First-principles data

## reaction Ru(acac)3* → Ru(acac)2* + acac* on Al-terminated RuAl(100) precovered with 2.5 CH3 per nm², 1.61 nm² cell, acac: acetylacetonate
harmonic transition-state theory on r²SCAN+rVV10//rev-vdW-DF2 results
remark: the same calculation in rev-vdW-DF2 missed its lab check on clean surfaces' barriers; DFT didn't follow the whole path; may be too fast, as any rise to the separated fragments isn't counted
decadic logarithm of the forward rate coefficient in s⁻¹ at 200 °C: 10.8
decadic logarithm of the forward rate coefficient in s⁻¹ at 300 °C: 11.1
decadic logarithm of the forward rate coefficient in s⁻¹ at 400 °C: 11.3

## rock-salt TaC (space group Fm-3m), Ag on Ta's site
DFT-PBEsol results
remark: not checked against measurements
ΔE_f at a hydrostatic volume change ΔV/V_0 = -1.5%: 101 meV
ΔE_f at a hydrostatic volume change ΔV/V_0 = +1.5%: -104 meV
formation energy shift under -2% in-plane biaxial strain on (001): 175 meV
formation energy shift under +2% in-plane biaxial strain on (001): -267 meV
change in defect formation energy at -1% strain under uniaxial stress along [100]: 42 meV
change in defect formation energy at +1% strain under uniaxial stress along [100]: -57 meV

## H-covered AlN(000-1), neutral In atom on Al's site, H on three top atoms in four, 1.00 nm² cell
rev-vdW-DF2//r²SCAN+rVV10 results
remark: r2SCAN+rVV10 missed its lab check
segregation energy from the 6th to the 2nd atomic layer, negative if favorable: -0.20 eV
fourth-layer segregation energy, referenced to the sixth layer, negative if favourable: -0.13 eV

## reaction H3PO4 + Hf(OH)3(NHHfF3) → P(O)(OH)2(OHfF3) + Hf(OH)3(NH2) in aqueous solution, pure water as a continuum only, non-dissociated solutes at 1 mol/L
DLPNO-CCSD(T)/CBS//B3LYP-D4 plus ωB97M-V/SMD solvation results
remark: checked against only a few measurements
free energy of reaction ΔG_r (T = 25 °C): -66.2 kJ mol⁻¹

## unsupported 8-cation-layer (011) slab cleaved from ferroelectric o-HfO2 (Pca21), polar direction c, 37 Å² surface cell with 1 F⁻ attached to the positive face and 1 O exchanged for F on the negative face
HSE06 on r²SCAN+rVV10 geometries results
remark: not checked against measurements; the bare film is only metastable
reaction energy ΔE_r of the bare film with HF, releasing H2O, per pair of charges placed on the faces (negative if exothermic): -3.787 eV
IP − IP_bare (each from the bulk valence band edge and averaged over both faces): 1.41 eV

## amorphous In-Ga-Zn oxide (In:Ga:Zn = 3:2:1), O atom (bonded to 4 In; 3.88 Å from the defect) at an O vacancy with one H 2.8 Å away (charge -1; as H on metal; the missing O was bonded to 4 In; the metals nearest to the vacant site are In at 1.7 Å, In at 2.0 Å, In at 2.2 Å, In at 2.4 Å and Ga at 3.4 Å)
LAK on r²SCAN geometries results
remark: such values missed their lab check; a learned potential made the glass; it may ionize in a larger cell; metals trap two of the electrons, and in HSE06 such forms are almost never as stable as charge +1
nuclear quadrupole coupling constant C_Q of ¹⁷O: 2.75 MHz

## bond-breaking step MoBr4* → MoBr3* + bromine adatom on molybdenum (110) with a preadsorbed C2H5 density of 3.6 nm⁻², simulation cell of 1.12 nm² in the surface plane
harmonic transition-state theory on optB88-vdW//rev-vdW-DF2 results
remark: the same calculation in rev-vdW-DF2 missed its lab check on clean surfaces' barriers; an adsorbed state may be short-lived; the saddle has no imaginary mode on a rigid slab; an earlier saddle may be higher; may be too fast, as any rise to the separated fragments isn't counted; further bonds break past the saddle
decadic logarithm of the forward rate coefficient in s⁻¹ at 200 °C: 10.9
decadic logarithm of the forward rate coefficient in s⁻¹ at 300 °C: 11.2
decadic logarithm of the forward rate coefficient in s⁻¹ at 400 °C: 11.4

## Ta3N5 glass, reaction Ta-N + HBr → Ta-Br + H-N of one molecule with one Ta-N bond, attack at the Ta of one TaN6 unit, 2.18 Å bond taken as typical, leaving N shared by 3 Ta at 92° and 95° to this bond
r²SCAN+rVV10 results
remark: a learned potential made the glass; other bonds change too; the molecule falls apart with no barrier; the attacked bond doesn't fully break; the energy may include a settling of the glass
ΔZPE of reaction (vs. free molecule + bare glass): 0.20 eV

## monoclinic ZrO2, complex formed by Nb substituting for Zr and a vacancy on the O sublattice (Nb_Zr–V_O), charge -2, spin 1/2, on the O site with 4 Zr at a mean 2.21 Å, about C1 symmetry, nucleus: Zr with 7 O at 2.05 to 2.28 Å, 3.47 Å from the atom with the most spin
r²SCAN on HSE06 geometries results
remark: hardly checked against measurements for such a metal; the isotropic part is numerically unsure by about 3 MHz; the isotropic part lacks core polarization; in a test radical the isotropic part was over 25% off the all-electron value
⁹¹Zr Fermi contact term A_iso: -8.27 MHz

## interstitial H near the interface of amorphous SiO2 on β-Ga2O3(-201), 1.6 Å into the amorphous SiO2 from interface 2, bonded to 1 O at charge +1, bonded to 1 Ga at charge -1
TASK results
remark: one site in one model; a metastable level in HSE06; the H stays a proton, with its electrons on the stack's own atoms; the same calculation in HSE06 missed its lab check
(0/-1) charge-state transition level above the valence-band edge of β-Ga2O3: 1.04 eV

## InGaZnO4 (space group P2/m), complex formed by W substituting for In and a native O interstitial (W_In–O_i), ordered cation arrangement, at the In site with 6 O nearest neighbours, mean distance 2.19 Å, net magnetization 1 μB in charge state +2 and 0 μB in charge state +1, metastable structure in charge state +1
HSE06 + one-dimensional multiphonon theory results
remark: one charge is never the lowest (negative U); other routes probably dominate; such values missed their lab check badly, and real capture can be far faster
direct nonradiative multiphonon hole capture cross section at T = 150 K, initial charge state +1: 8e-21 cm²
direct nonradiative multiphonon hole capture cross section at T = 450 K, initial charge state +1: 1.9e-19 cm²
hole capture coefficient C_p at room temperature by direct multiphonon capture, initial charge state +1: 5.9e-13 cm³/s
apparent activation energy E_σ for hole capture at charge +1, from the cross-section near 300 K: 0.07 eV

## bare Cu(111), C atom (bonded to 3 F and I) of intact adsorbed CF3I, coverage 1.14 per nm²
RPBE ΔSCF on r²SCAN+rVV10 geometries results
remark: its lab check passed, but had no case like this
C 1s core-level binding energy relative to E_F (calibrated against one experimental peak): 289.43 eV

## homogeneous gas-phase protolytic reaction between TaBr5 and PH3 producing Ta(PH2)Br4 and HBr
ωB97X-D3(BJ) results
entropy of activation at 298 K and 1 bar (singlet pathway, from separated reactants): -150.7 J/(mol K)
zero-point energy correction to the activation enthalpy from separated reactants (singlet pathway): -1.1 kJ mol⁻¹

## ZnO (space group P6_3mc) doped with 5.9×10²⁰ cm⁻³ of Tl replacing 1.39% of the Zn atoms, ordered neutral dopants, r2SCAN lattice parameters of the pristine host, site symmetry 3m
DFT (r2SCAN) results
remark: not checked against measurements
average bond length around Tl: 2.237 angstrom
d_min(Tl–NN): 2.231 angstrom
longest Tl nearest-neighbor bond length: 2.254 angstrom
deviation of the thallium position from the ideal site: 0.03 angstrom
magnetic moment per impurity atom: 0.77 μ_B
mean bond distance between the atom to be replaced and its first neighbours in the perfect host crystal: 1.973 angstrom

## a-HfO2/a-In3GaZn2O8 stack, Ga atom (bonded to 4 O at 1.79 to 1.94 Å; 2.4 Å from the defect's centre; 1.1 Å into the amorphous In3GaZn2O8 from the interface) at an O vacancy (charge +2; 0.5 Å into the amorphous In3GaZn2O8 from the interface) in a stack
r²SCAN ΔSCF on HSE06 geometries results
remark: atoms' shifts narrowly missed their lab check; one small model of the interface; includes a wider rearrangement of the stack
Ga 2p core-level shift (CLS) referenced to the same atom in the defect-free cell: 0.50 eV

## the reaction Ni(CH2CHCH2)(Cp)* → Ni(Cp)* + CH2CHCH2* on Al-terminated NiAl(100)
RPBE//rev-vdW-DF2 results
remark: the saddle has no imaginary mode on a rigid slab; the barrier may be too low, as DFT didn't follow the whole path
activation energy from the adsorbed reactant: 0.19 eV
transition-state energy referenced to the vapor-phase reactant: -1.73 eV

## amorphous Ga-Zn-O with Ga:Zn = 2:1, Zn atom (bonded to 4 O; to 3 O without the defect; 3.12 Å from the defect) at interstitial H (charge -1; as a hydroxyl; nearest metals Ga at 2.4 Å, Zn at 2.6 Å, Zn at 2.7 Å, Zn at 3.1 Å and Ga at 3.2 Å)
HSE06 on r²SCAN geometries results
remark: such values missed their lab check; a learned potential made the glass; metals trap two of the electrons; the sign means little, as η is near 1
⁶⁷Zn NQCC (C_Q): 24.9 MHz

## a-In–Ga–Zn–O with cation ratio In:Ga:Zn = 2:1:3, In atom (with a share of the trapped electrons; neighbours O at 2.07, 2.11, 2.21 and 2.64 Å; nearest metal In at 2.74 Å; 3.52 Å from the defect) at interstitial H (charge -1; as a hydroxyl; nearest metals Zn at 2.4 Å, Zn at 2.5 Å, Ga at 2.5 Å, In at 2.8 Å and Ga at 3.0 Å)
DFT (r2SCAN) results
remark: a learned potential made the glass; metals trap two of the electrons, and in HSE06 such forms are almost never as stable as charge +1; includes a lasting rearrangement of the glass
excess s-electron population in the atomic sphere over that of the same atom in the absence of the defect: 0.13

## gas-phase protolysis MoH2Cp2 + H2O2 → MoH(OOH)Cp2 + H2
PBE0-D3(BJ)//ωB97X-D3(BJ) results
remark: the same calculation in ωB97M-V missed its lab check on transition metals' reaction enthalpies
enthalpy change from reactants to products at 298 K: 3.3 kJ mol⁻¹

## the gas-phase dissociative ionization e⁻ + Si(NMe2)3(NEtMe) → Si(NMe2)2(NEtMe) + NMe2⁺ (rearranged) + 2 e⁻
ωB97M-V//ωB97X-D3(BJ) results
remark: not checked against measurements
0 K thermochemical threshold energy: 10.09 eV

## single N atom inserted into amorphous Mo2C, single cell, highest saddle point on the lowest-barrier percolation path, Mo neighbors at 1.87, 1.98 and 2.05 Å, no ZPE correction
RPBE on rescaled r²SCAN geometries results
remark: not checked against measurements; a saddle's energy may be too low, if the glass itself settled; a most stable site has a host atom moved to another place, and a lower one may have been missed; for H in metallic glasses such barriers are mostly above the measured ones; a learned potential made the glass
diffusion barrier: 2.29 eV

## α-quartz GeO2 (space group P3121), complex formed by N substituting for O and a H interstitial (N_O–H_i), charge +1, spin 1/2, about C1 symmetry, nucleus: O with 2 Ge at 1.73 to 1.75 Å, 2.73 Å from the atom with the most spin
r²SCAN on HSE06 geometries results
¹⁷O quadrupole coupling constant: -7.10 MHz
spin density integrated over the atom's Voronoi cell: 0.035 electrons

## near-interface O interstitial in Al2O3/Si(001), 7.7 Å into the Si from interface 2, the lower (001) face of Si against Al2O3, bonded to 2 Si at charge 0
TASK results
remark: one site in one model; shallow levels aren't counted
defect charge stable across the Si bandgap: 0.00 e

## amorphous Ga-Zn-O with Ga:Zn = 5:1, O atom (bonded to 3 Ga; 3.00 Å from the defect) at an O vacancy (charge +2; the missing O was bonded to 3 Ga; nearest metals Ga at 2.0 Å, Ga at 2.1 Å, Ga at 2.7 Å, Ga at 2.7 Å and Zn at 3.2 Å)
LAK on r²SCAN geometries results
remark: such values missed their lab check; a learned potential made the glass
nuclear quadrupole coupling constant C_Q of ¹⁷O: 4.53 MHz

## gas-phase dissociation Ru(NH2)(hfac)(CO)2 → Ru(NH2)(CO)2 + hfac, hfac: hexafluoroacetylacetonato
PBE0-D3(BJ)//ωB97X-D3(BJ) results
remark: not checked against measurements
BDE(0 K): 3.54 eV

## zinc-blende GaAs (space group F-43m), Ga on As's site next to a vacancy of As, charge +2, spin 1/2, about Cs symmetry, nucleus: Ga with 4 As at 2.45 to 2.47 Å, 6.15 Å from the atom with the most spin, mean of 2 alike
r²SCAN on HSE06 geometries results
remark: probably depends on the cell's size; the isotropic part lacks core polarization; in a test radical the isotropic part was over 25% off the all-electron value
isotropic hf interaction constant a of ⁶⁹Ga: 20.4 MHz
axial hyperfine coupling constant b of ⁶⁹Ga (with A∥ = a + 2b): 6.58 MHz

## NbAl3 (space group I4/mmm), D022 lattice held at a constant hydrostatic tension of 2 GPa and strained in tension along [100], other stresses relaxed, stress and strain counted from the hydrostatically loaded state
DFT (r2SCAN) results
relative change in volume ΔV/V_0 under 1% tensile strain: 0.6 %
relative change in volume ΔV/V_0 under 2.5% tensile strain: 1.4 %
relative change in volume ΔV/V_0 under 5% tensile strain: 2.9 %
relative change in volume ΔV/V_0 under 7.5% tensile strain: 4.6 %
relative change in volume ΔV/V_0 under 10% tensile strain: 6.2 %
relative change in volume ΔV/V_0 under 12.5% tensile strain: 7.8 %

## gaseous CoCp(CO)(py), name: carbonyl(cyclopentadienyl)(pyridine)cobalt
ωB97M-V//ωB97X-D3(BJ) results
remark: spin-contaminated
weight of C-centered 2p orbitals in the relaxed anion's excess-electron orbital: 69 %
weight of N-centered 2p orbitals in the relaxed anion's excess-electron orbital: 22 %
weight of Co-centered 3d orbitals in the relaxed anion's excess-electron orbital: 4 %
fraction of the excess-electron orbital not spanned by the occupied free-atom shells at the anion equilibrium geometry: 4 %
RMS radius of the excess-electron orbital in the relaxed anion: 2.1 angstrom

## Ru(0001) surface with a 1/4 ML p(2×2) oxygen adlayer in hcp hollow sites, C atom (bonded to 2 H, O and C; one of 3 alike) of intact adsorbed (3-aminopropyl)triethoxysilane, surface coverage 0.57 nm⁻²
r²SCAN on r²SCAN+rVV10 geometries results
ground-state Bader charge of C: 0.50 e
initial-state C 1s CLS range over like atoms (max − min): 0.16 eV

## α-Al2O3 (space group R-3c), Os substituting for Al (Os_Al), charge +1, spin 1, about C1 symmetry, nucleus: O with 3 Al at 1.87 to 2.04 Å and 1 Os at 1.94 Å, 1.94 Å from the atom with the most spin
PBEsol on HSE06 geometries results
remark: not fully relaxed
a_iso(¹⁷O): -1.21 MHz
anisotropic part b of the ¹⁷O hyperfine interaction (A∥ = a_iso + 2b): 5.94 MHz
spin density integrated over the atom's Voronoi cell: 0.159 electrons

## Ga2O3 in the amorphous phase, O atom (bonded to 3 Ga; 3.27 Å from the defect) at interstitial H (charge -1; as a hydroxyl; nearest metals Ga at 2.5 Å, Ga at 2.5 Å, Ga at 2.7 Å, Ga at 3.2 Å and Ga at 3.2 Å)
LAK on r²SCAN geometries results
remark: such values missed their lab check; a learned potential made the glass; metals trap two of the electrons
nuclear quadrupole coupling constant C_Q of ¹⁷O: 5.79 MHz

## a single Pd adatom on Rh(100)
transition-state theory on PBEsol with r²SCAN+rVV10's prefactor results
remark: the same calculation in r2SCAN+rVV10 missed its lab check on barriers
k_hop per path along the easiest direction (T = 25 °C): 0.030 s⁻¹
k_hop per path along the easiest direction (T = 100 °C): 19 s⁻¹
k_hop per path along the easiest direction (T = 250 °C): 30000 s⁻¹
k_hop per path along the easiest direction (T = 400 °C): 1.8e+06 s⁻¹